DFT results

[DFT (PBEsol)] Cd3HgSn4S4 (space group Cm): calculated band gap = 0.00 eV
[PET-OMAD-S (machine-learned potential)] AlB4P3As2 (space group #160), at p = 6 GPa (remark: without LO-TO splitting): highest zone-center phonon frequency = 785 cm⁻¹
[DFT (PBEsol)] AlCu2Pd (space group #123): bulk modulus = 166 GPa
[r2SCAN meta-GGA] SrBaKRbCl6 (space group #146): density = 2.590 g/cm³, mean distance to the nearest neighbour = 2.974 Å, lattice constant a = 7.906 Å, lattice constant c = 19.98 Å, mean distance from the Cl site to its 4 nearest neighbours = 3.120 Å